Computed values

| Compound | Space group | System | Theory | Remark | Result |
|---|---|---|---|---|---|
| BaAg₂As₂ | I4/mmm | - | PBEsol | - | ΔHf -0.52 eV atom⁻¹ |
| MnCuCo4Sn2 | P4/mmm | 1 + 1 superlattice | r2SCAN | doubtful: it relaxed to a cell whose proportions differ from the given one's by over 8% | C13 125.1 GPa; C33 195.9 GPa; C44 118.8 GPa; maximum local spin moment 3.549 Bohr magnetons; polycrystalline Poisson's ratio ν (Hill average) 0.282; longitudinal wave velocity of the polycrystalline aggregate 5.185 km/s |
| LaYAs2Te2 | P21/m | 2 + 2 superlattice | HSE06 | - | computed energy band gap 0.00 eV |
| TaCuNiPd | Pmm2 | 2/2 SL | PET-OMat-S (machine-learned potential) | - | G_VRH 68.15 GPa; Young's modulus (Voigt–Reuss–Hill average) 183.1 GPa; polycrystalline Poisson's ratio ν (Hill average) 0.343; longitudinal wave velocity of the polycrystalline aggregate 4.814 km/s; isotropic aggregate VS 2.351 km/s; ΘD (elastic) 327.9 K |